According to r²SCAN+rVV10, MnSnS3 (Pnma) has a root-mean-square displacement of Mn along one axis at 298 K of 0.105 Å, a root-mean-square displacement of Sn along one axis at 298 K of 0.160 Å and a root-mean-square displacement of S along one axis at 298 K of 0.120 Å. According to r²SCAN+rVV10, K2HI (Pnma) has a root-mean-square displacement of K along one axis at 298 K of 0.177 Å, a root-mean-square displacement of H along one axis at 298 K of 0.210 Å and a root-mean-square displacement of I along one axis at 298 K of 0.171 Å. At the r²SCAN+U level, ZrVO4 (C2/m) shows a root-mean-square displacement of Zr along one axis at 298 K of 0.065 Å, a root-mean-square displacement of V along one axis at 298 K of 0.067 Å and a root-mean-square displacement of O along one axis at 298 K of 0.092 Å. According to r²SCAN+U, SrMnO4 (P21/c) has a root-mean-square displacement of Sr along one axis at 298 K of 0.101 Å, a root-mean-square displacement of Mn along one axis at 298 K of 0.089 Å and a root-mean-square displacement of O along one axis at 298 K of 0.127 Å. At the r²SCAN level, YIr3B2 (P6/mmm) shows a root-mean-square displacement of Y along one axis at 298 K of 0.082 Å, a root-mean-square displacement of Ir along one axis at 298 K of 0.072 Å and a root-mean-square displacement of B along one axis at 298 K of 0.085 Å. At the r²SCAN level, MgCd7O8 (P3m1) shows a root-mean-square displacement of Mg along one axis at 298 K of 0.098 Å, a root-mean-square displacement of Cd along one axis at 298 K of 0.115 Å and a root-mean-square displacement of O along one axis at 298 K of 0.112 Å. At the r²SCAN level, kesterite CZTS shows a root-mean-square displacement of Cu along one axis at 298 K of 0.124 Å, a root-mean-square displacement of Zn along one axis at 298 K of 0.107 Å, a root-mean-square displacement of Sn along one axis at 298 K of 0.091 Å and a root-mean-square displacement of S along one axis at 298 K of 0.094 Å. According to r²SCAN+rVV10, Rb3InS3 (C2/m) has a root-mean-square displacement of Rb along one axis at 298 K of 0.174 Å, a root-mean-square displacement of In along one axis at 298 K of 0.132 Å and a root-mean-square displacement of S along one axis at 298 K of 0.158 Å. According to r²SCAN, Hf3TiN4 (R-3m) has a root-mean-square displacement of Hf along one axis at 298 K of 0.052 Å, a root-mean-square displacement of Ti along one axis at 298 K of 0.065 Å and a root-mean-square displacement of N along one axis at 298 K of 0.060 Å. At the r²SCAN+rVV10 level, Sr3AlP3 (Cmce) shows a root-mean-square displacement of Sr along one axis at 298 K of 0.102 Å, a root-mean-square displacement of Al along one axis at 298 K of 0.090 Å and a root-mean-square displacement of P along one axis at 298 K of 0.098 Å. At the r²SCAN level, AgAl3As2Se2 (P-4m2) shows a root-mean-square displacement of Ag along one axis at 298 K of 0.177 Å, a root-mean-square displacement of Al along one axis at 298 K of 0.097 Å, a root-mean-square displacement of As along one axis at 298 K of 0.089 Å and a root-mean-square displacement of Se along one axis at 298 K of 0.111 Å. According to r²SCAN, Ag3GeSe2S2 (C2) has a root-mean-square displacement of Ag along one axis at 298 K of 0.186 Å, a root-mean-square displacement of Ge along one axis at 298 K of 0.127 Å, a root-mean-square displacement of Se along one axis at 298 K of 0.146 Å and a root-mean-square displacement of S along one axis at 298 K of 0.146 Å. According to r²SCAN, BaSrCuO3 (C2/m) has a root-mean-square displacement of Ba along one axis at 298 K of 0.079 Å, a root-mean-square displacement of Sr along one axis at 298 K of 0.077 Å, a root-mean-square displacement of Cu along one axis at 298 K of 0.073 Å and a root-mean-square displacement of O along one axis at 298 K of 0.089 Å. According to r²SCAN+U, AgZnNi2F8 (C2/m) has a root-mean-square displacement of Ag along one axis at 298 K of 0.087 Å, a root-mean-square displacement of Zn along one axis at 298 K of 0.087 Å, a root-mean-square displacement of Ni along one axis at 298 K of 0.082 Å and a root-mean-square displacement of F along one axis at 298 K of 0.113 Å. At the r²SCAN+rVV10 level, bismuth tellurochloride (P6_3mc) shows a root-mean-square displacement of Bi along one axis at 298 K of 0.126 Å, a root-mean-square displacement of Te along one axis at 298 K of 0.120 Å and a root-mean-square displacement of Cl along one axis at 298 K of 0.141 Å. At the r²SCAN level, MgPd3O6 (Cmmm) shows a root-mean-square displacement of Mg along one axis at 298 K of 0.095 Å, a root-mean-square displacement of Pd along one axis at 298 K of 0.054 Å and a root-mean-square displacement of O along one axis at 298 K of 0.070 Å. According to r²SCAN+rVV10, KPrTe4 (P4/nbm) has a root-mean-square displacement of K along one axis at 298 K of 0.156 Å, a root-mean-square displacement of Pr along one axis at 298 K of 0.111 Å and a root-mean-square displacement of Te along one axis at 298 K of 0.122 Å. According to r²SCAN+rVV10, PrTeCl (P4/nmm) has a root-mean-square displacement of Pr along one axis at 298 K of 0.087 Å, a root-mean-square displacement of Te along one axis at 298 K of 0.090 Å and a root-mean-square displacement of Cl along one axis at 298 K of 0.096 Å. At the r²SCAN level, LiEuO2 (Pnma) shows a root-mean-square displacement of Li along one axis at 298 K of 0.129 Å, a root-mean-square displacement of Eu along one axis at 298 K of 0.075 Å and a root-mean-square displacement of O along one axis at 298 K of 0.091 Å. According to r²SCAN, K2Cu2ThS4 (C2/m) has a root-mean-square displacement of K along one axis at 298 K of 0.135 Å, a root-mean-square displacement of Cu along one axis at 298 K of 0.129 Å, a root-mean-square displacement of Th along one axis at 298 K of 0.084 Å and a root-mean-square displacement of S along one axis at 298 K of 0.100 Å. At the r²SCAN level, Sc2Al (P6_3/mmc) shows a root-mean-square displacement of Sc along one axis at 298 K of 0.096 Å and a root-mean-square displacement of Al along one axis at 298 K of 0.093 Å. According to r²SCAN, BiCu3S4 (Pmn2_1) has a root-mean-square displacement of Bi along one axis at 298 K of 0.144 Å, a root-mean-square displacement of Cu along one axis at 298 K of 0.135 Å and a root-mean-square displacement of S along one axis at 298 K of 0.145 Å. At the r²SCAN level, AgZnInF6 (P-31c) shows a root-mean-square displacement of Ag along one axis at 298 K of 0.135 Å, a root-mean-square displacement of Zn along one axis at 298 K of 0.126 Å, a root-mean-square displacement of In along one axis at 298 K of 0.122 Å and a root-mean-square displacement of F along one axis at 298 K of 0.151 Å. At the r²SCAN level, perite (PbBiO2Cl) shows a root-mean-square displacement of Pb along one axis at 298 K of 0.100 Å, a root-mean-square displacement of Bi along one axis at 298 K of 0.092 Å, a root-mean-square displacement of O along one axis at 298 K of 0.101 Å and a root-mean-square displacement of Cl along one axis at 298 K of 0.146 Å.